According to r2SCAN meta-GGA, P trapped at a vacancy of Si in VSi2 (P6222) (P next to 5 V and 9 Si) has a shortest phosphorus-vanadium distance of 2.45 angstrom, a shortest phosphorus-silicon distance of 2.48 angstrom and a P–vacancy distance (vacancy on the nearest ideal Si site) of 0.04 angstrom.